Computed values

With r2SCAN, we obtain for NbCo7 (space group Fm-3m) a site magnetic moment (max.) of 2.11 μB, a saturation magnetization of 1.22 T, a spin polarization ratio at the Fermi energy (absolute value) of 81 % and an energy gain of the FM state over the most stable alternative spin configuration of 74 meV per magnetic atom.
With r2SCAN+U, we obtain for Li2Mn3O7 (space group C2/m) a site magnetic moment (max.) of 2.68 μB, a saturation magnetization of 0.00 T and an energy gain of the FM state over the most stable alternative spin configuration of -20 meV per magnetic atom.
Calculations on lutetium cobalt iridium oxide (Lu$_{2}$CoIrO$_{6}$) (space group P2$_{1}$/c) with r2SCAN+U yield a site magnetic moment (max.) of 2.51 μB, a saturation magnetization of 0.21 T and an energy gain of the FM state over the most stable alternative spin configuration of 23 meV per magnetic atom.
Calculations on LiNiPd$_{2}$ intermetallic (space group Cmmm) with r2SCAN yield a site magnetic moment (max.) of 0.84 μB, a saturation magnetization of 0.25 T, a spin polarization ratio at the Fermi energy (absolute value) of 56 % and an energy gain of the FM state over the most stable alternative spin configuration of 32.7 meV per magnetic atom.
With r2SCAN, we obtain for Lu2MnS4 (space group Fd-3m) a site magnetic moment (max.) of 4.28 μB, a saturation magnetization of 0.00 T and an energy gain of the FM state over the most stable alternative spin configuration of -6 meV per magnetic atom.
With r2SCAN+rVV10, we obtain for lithium nickel scandium sulfide (LiNiScS$_{3}$) (space group P6$_{3}$22) a site magnetic moment (max.) of 1.37 μB, a saturation magnetization of 0.00 T and an energy gain of the FM state over the most stable alternative spin configuration of -131 meV per magnetic atom.
Calculations on copper cobalt oxide (Cu$_{2}$CoO$_{3}$) (space group C2/m) with r2SCAN+U yield a site magnetic moment (max.) of 2.53 μB, a saturation magnetization of 0.00 T and an energy gain of the FM state over the most stable alternative spin configuration of -97 meV per magnetic atom.
Calculations on GdSI (space group Pmmn) with r2SCAN+D3 yield a site magnetic moment (max.) of 6.96 μB, a saturation magnetization of 0.00 T and an energy gain of the FM state over the most stable alternative spin configuration of -3 meV per magnetic atom.
Calculations on MnPdF6 (space group P-31c) with r2SCAN+U yield a site magnetic moment (max.) of 3.95 μB, a saturation magnetization of 0.00 T and an energy gain of the FM state over the most stable alternative spin configuration of -21 meV per magnetic atom.
With r2SCAN+U, we obtain for strontium manganese fluoride (SrMnF$_{6}$) (space group R$\bar{3}$m) a site magnetic moment (max.) of 2.49 μB, a saturation magnetization of 0.35 T and an energy gain of the FM state over the most stable alternative spin configuration of 0.0 meV per magnetic atom.
Calculations on TlCuOF (space group I212121) with r2SCAN+rVV10 yield a site magnetic moment (max.) of 0.55 μB, a saturation magnetization of 0.19 T, a spin polarization ratio at the Fermi energy (absolute value) of 100 % and an energy gain of the FM state over the most stable alternative spin configuration of 6 meV per magnetic atom.
With r2SCAN, we obtain for Cr$_{3}$KO$_{8}$Si (space group Cm) (remark: the magnetic order is undecided) a site magnetic moment (max.) of 1.99 μB, a saturation magnetization of 0.61 T and an energy gain of the FM state over the most stable alternative spin configuration of 1 meV per magnetic atom.
Calculations on Rb2NiVCl6 (space group Fm-3m) with PBE yield a site magnetic moment (max.) of 2.07 μB, a saturation magnetization of 0.00 T, a spin polarization ratio at the Fermi energy (absolute value) of 0.0 % and an energy gain of the FM state over the most stable alternative spin configuration of -1.5 meV per magnetic atom.
With r2SCAN, we obtain for CoCu$_{2}$S$_{4}$Si (space group I$\bar{4}$2m) a site magnetic moment (max.) of 2.28 μB, a saturation magnetization of 0.00 T and an energy gain of the FM state over the most stable alternative spin configuration of -26 meV per magnetic atom.
With r2SCAN, we obtain for scandium magnesium manganese germanide (ScMgMn$_{6}$Ge$_{5}$) (space group R3m) a site magnetic moment (max.) of 3.24 μB, a saturation magnetization of 0.00 T, a spin polarization ratio at the Fermi energy (absolute value) of 0.0 % and an energy gain of the FM state over the most stable alternative spin configuration of -44 meV per magnetic atom.
Calculations on OsCl$_{4}$ (osmium tetrachloride) (space group I4/mmm) with r2SCAN+rVV10 yield a site magnetic moment (max.) of 1.64 μB, a saturation magnetization of 0.00 T, a spin polarization ratio at the Fermi energy (absolute value) of 0.0 % and an energy gain of the FM state over the most stable alternative spin configuration of -25.2 meV per magnetic atom.